DFT results

titanium trialuminide (Pm-3m), at the lattice parameters of TiRu3 by DFT (PBEsol) (remark: without LO-TO splitting) -> highest zone-center phonon 423 cm⁻¹
Cs3FI2 (P-3m1) by DFT (PBEsol) (remark: doubtful: two programs disagree under PBEsol; without LO-TO splitting) -> highest zone-center phonon 128 cm⁻¹
CaNiZn (Imma) by PET-OMat-S (machine-learned potential) (remark: without LO-TO splitting) -> highest zone-center phonon 218 cm⁻¹
Mo5Ru3 (Cmmm) by DFT (PBEsol) (remark: without LO-TO splitting) -> highest zone-center phonon 251 cm⁻¹
Cd2Zn2STe3 (Pm) by PET-OMat-S (machine-learned potential) (remark: without LO-TO splitting) -> highest zone-center phonon 232 cm⁻¹
ScGaN2 (Cm), +2% uniaxial strain along [010] by DFT (r2SCAN) (remark: without LO-TO splitting) -> highest zone-center phonon 700 cm⁻¹
WPtS3Te (P3m1) by rVV10 (remark: without LO-TO splitting) -> highest zone-center phonon 324 cm⁻¹
τ-MnAl (P4/mmm) by rev-vdW-DF2 (remark: without LO-TO splitting) -> highest zone-center phonon 337 cm⁻¹
orthorhombic tungsten trioxide (Pbcn) by DFT (PBEsol) (remark: without LO-TO splitting) -> highest zone-center phonon 1063 cm⁻¹
InGa5Sb6 (P3m1) by PET-OMat-S+D3(BJ) (machine-learned potential) (remark: without LO-TO splitting) -> highest zone-center phonon 218 cm⁻¹
TiPt2Al (Fm-3m), at the lattice parameters of TiCu2Al by PET-OMAD-S (machine-learned potential) (remark: without LO-TO splitting) -> highest zone-center phonon 348 cm⁻¹
V2MoRu (Fm-3m) by DFT (PBEsol) (remark: without LO-TO splitting) -> highest zone-center phonon 250 cm⁻¹